Task: estimate the PBEsol result for tetragonal Co4PtFeMn4 (P4mm).
Answer: elastic constant C13 189.2 GPa, elastic constant C33 285.9 GPa, elastic constant C44 145.3 GPa, largest spin moment on one atom 2.736 μB, Poisson's ratio (Hill average) 0.306 and longitudinal speed of sound in a polycrystal 5.850 km/s

Q: What does N12 give for ZrTiPd2Si2 (P-4m2)?
A: The elastic constant C13 is 129.3 GPa, the elastic constant C33 is 214.6 GPa, the elastic constant C44 is 74.79 GPa, the Poisson's ratio (Hill average) is 0.332, the longitudinal speed of sound in a polycrystal is 5.998 km/s and the transverse speed of sound in a polycrystal is 3.011 km/s.

Q: What does r2SCAN give for Li6AsSb (P-6m2)?
A: The elastic constant C13 is 2.23 GPa, the elastic constant C33 is 84.74 GPa, the elastic constant C44 is 18.85 GPa, the Poisson's ratio (Hill average) is 0.172, the longitudinal speed of sound in a polycrystal is 5.012 km/s and the transverse speed of sound in a polycrystal is 3.154 km/s.

Q: What does PBEsol give for hexagonal SnPdGd (P-62m) (in the unit cell of GdPdAl)?
A: The elastic constant C13 is 122.8 GPa, the elastic constant C33 is 196.5 GPa, the elastic constant C44 is 76.41 GPa, the largest spin moment on one atom is 7.004 μB, the Poisson's ratio (Hill average) is 0.318 and the longitudinal speed of sound in a polycrystal is 4.677 km/s.

Task: estimate the PBEsol result for hexagonal Ag2Ca (P6/mmm).
Answer: elastic constant C13 33.62 GPa, elastic constant C33 42.67 GPa, elastic constant C44 20.12 GPa, Poisson's ratio (Hill average) 0.335, longitudinal speed of sound in a polycrystal 3.457 km/s and transverse speed of sound in a polycrystal 1.722 km/s

Task: estimate the PBEsol result for rhombohedral V3TaO8 (R-3) (in the unit cell of TaIr3O8).
Answer: elastic constant C13 182.6 GPa, elastic constant C33 234.4 GPa, elastic constant C44 104.0 GPa, largest spin moment on one atom 1.197 μB, Poisson's ratio (Hill average) 0.330 and longitudinal speed of sound in a polycrystal 7.059 km/s

Task: estimate the r2SCAN result for IrNi8 (I4/mmm).
Answer: elastic constant C13 179.0 GPa, elastic constant C33 323.1 GPa, elastic constant C44 146.9 GPa, largest spin moment on one atom 0.935 μB, Poisson's ratio (Hill average) 0.293 and longitudinal speed of sound in a polycrystal 5.830 km/s

Q: What does PBEsol give for tetragonal Ni4Pd3Pt (I4/mmm)?
A: The elastic constant C13 is 188.1 GPa, the elastic constant C33 is 275.9 GPa, the elastic constant C44 is 128.2 GPa, the largest spin moment on one atom is 0.771 μB, the Poisson's ratio (Hill average) is 0.322 and the longitudinal speed of sound in a polycrystal is 5.257 km/s.

Task: estimate the PBEsol result for Sc2InSbO6 (R3).
Answer: elastic constant C13 91.73 GPa, elastic constant C33 164.8 GPa, elastic constant C44 61.87 GPa, Poisson's ratio (Hill average) 0.315, longitudinal speed of sound in a polycrystal 6.291 km/s and transverse speed of sound in a polycrystal 3.268 km/s

Q: What does r2SCAN+D3(BJ) give for trigonal In2TeSe (P3m1)?
A: The elastic constant C13 is 11.67 GPa, the elastic constant C33 is 30.23 GPa, the elastic constant C44 is 9.59 GPa and the Poisson's ratio (Hill average) is 0.257.

Q: What does PBEsol give for Sr2CN2H2 (P-3m1)?
A: The elastic constant C13 is 34.59 GPa, the elastic constant C33 is 101.0 GPa, the elastic constant C44 is 7.31 GPa, the Poisson's ratio (Hill average) is 0.360, the longitudinal speed of sound in a polycrystal is 4.768 km/s and the transverse speed of sound in a polycrystal is 2.232 km/s.

Task: estimate the AM05 result for HfGeO4 (I-4m2).
Answer: elastic constant C13 141.7 GPa, elastic constant C33 263.9 GPa, elastic constant C44 46.30 GPa, Poisson's ratio (Hill average) 0.353, longitudinal speed of sound in a polycrystal 6.203 km/s and transverse speed of sound in a polycrystal 2.955 km/s

Task: estimate the LDA result for trigonal IrLi2KH6 (P-3m1).
Answer: elastic constant C13 -0.30 GPa, elastic constant C33 83.36 GPa, elastic constant C44 0.99 GPa and Poisson's ratio (Hill average) 0.317

Q: What does LDA give for rhombohedral COSe (R3m)?
A: The elastic constant C13 is 3.05 GPa, the elastic constant C33 is 59.74 GPa, the elastic constant C44 is 4.11 GPa and the Poisson's ratio (Hill average) is 0.273.

Task: estimate the r2SCAN result for rhombohedral thorium nitride fluoride (ThNF) (R-3m).
Answer: elastic constant C13 95.37 GPa, elastic constant C33 221.6 GPa, elastic constant C44 67.81 GPa, Poisson's ratio (Hill average) 0.302, longitudinal speed of sound in a polycrystal 5.030 km/s and transverse speed of sound in a polycrystal 2.677 km/s

Q: What does HSE06 give for WAlGe (I4mm)?
A: The elastic constant C13 is 105.0 GPa, the elastic constant C33 is 351.4 GPa, the elastic constant C44 is 183.3 GPa and the Poisson's ratio (Hill average) is 0.232.

Task: estimate the LDA result for tetragonal PbCo2Mg (P4/mmm).
Answer: elastic constant C13 113.5 GPa, elastic constant C33 183.0 GPa, elastic constant C44 82.19 GPa, Poisson's ratio (Hill average) 0.291, longitudinal speed of sound in a polycrystal 4.696 km/s and transverse speed of sound in a polycrystal 2.550 km/s

Task: estimate the PBEsol result for tetragonal Al2PtTi (P4/mmm).
Answer: elastic constant C13 134.9 GPa, elastic constant C33 179.4 GPa, elastic constant C44 112.0 GPa, Poisson's ratio (Hill average) 0.317, longitudinal speed of sound in a polycrystal 5.344 km/s and transverse speed of sound in a polycrystal 2.768 km/s

Q: What does HSE06 give for SrPb2Te3 (P-3m1)?
A: The elastic constant C13 is 29.71 GPa, the elastic constant C33 is 59.83 GPa, the elastic constant C44 is 35.46 GPa, the Poisson's ratio (Hill average) is 0.250, the longitudinal speed of sound in a polycrystal is 3.209 km/s and the transverse speed of sound in a polycrystal is 1.852 km/s.

Task: estimate the PBEsol result for trigonal KCsGe2P2 (P3m1).
Answer: elastic constant C13 20.35 GPa, elastic constant C33 64.32 GPa, elastic constant C44 23.96 GPa, median energy of the optical transitions 3.434 eV, Poisson's ratio (Hill average) 0.233 and longitudinal speed of sound in a polycrystal 4.194 km/s

Task: estimate the HSE06 result for rhombohedral AlTlF6 (R-3).
Answer: elastic constant C13 25.65 GPa, elastic constant C33 86.08 GPa, elastic constant C44 46.45 GPa, Poisson's ratio (Hill average) 0.091, longitudinal speed of sound in a polycrystal 3.448 km/s and transverse speed of sound in a polycrystal 2.312 km/s

Q: What does PBEsol give for rhombohedral ZnCaPH (R-3m)?
A: The elastic constant C13 is 29.21 GPa, the elastic constant C33 is 111.1 GPa, the elastic constant C44 is 47.46 GPa, the Poisson's ratio (Hill average) is 0.198, the longitudinal speed of sound in a polycrystal is 6.129 km/s and the transverse speed of sound in a polycrystal is 3.760 km/s.

Task: estimate the r2SCAN result for rhombohedral BiCa2I (R-3m) (in the unit cell of Sr2BiI).
Answer: elastic constant C13 3.91 GPa, elastic constant C33 24.54 GPa, elastic constant C44 3.58 GPa, Poisson's ratio (Hill average) 0.315, longitudinal speed of sound in a polycrystal 2.267 km/s and transverse speed of sound in a polycrystal 1.178 km/s

Q: What does SG4 give for tetragonal PbCdTe2 (P4/mmm)?
A: The elastic constant C13 is 15.32 GPa, the elastic constant C33 is 119.5 GPa, the elastic constant C44 is 12.56 GPa, the Poisson's ratio (Hill average) is 0.303, the longitudinal speed of sound in a polycrystal is 3.167 km/s and the transverse speed of sound in a polycrystal is 1.683 km/s.